Calculations on Mg₃CdIr₄Rh₄Al₄ (P4̄3m, #215) with DFT-r2SCAN yield a ΔH_mix relative to MgIrRhAl (F4̄3m) and CdIrRhAl (F4̄3m) of 1.810 meV per atom.

Calculations on MgCd₃Ir₄Rh₄Al₄ (P4̄3m, #215) with DFT-r2SCAN yield a ΔH_mix relative to MgIrRhAl (F4̄3m) and CdIrRhAl (F4̄3m) of 1.368 meV per atom.